{"compound": "SiC", "space_group": "F-43m, #216", "system": "Si-site Cr in the core of the 90° Si-core Shockley partial, Burgers vector 1/6⟨112⟩, line along ⟨110⟩, glide plane (111), core structure: glide set, with the double-period reconstruction, one defect per 12.3 Å of line", "method": "HSE06 on r2SCAN geometries", "remark": "not checked against measurements", "thermodynamically stable defect charge state at the core, midgap Fermi level [e]": 1, "most stable charge state in the bulk with the Fermi level at mid-gap [e]": 0.00, "core-site defect level (+1/-1) above bulk Ev [eV]": 1.69, "+1/0 charge-state transition energy in the bulk crystal, away from the dislocation, referenced to the bulk valence band edge [eV]": 0.12}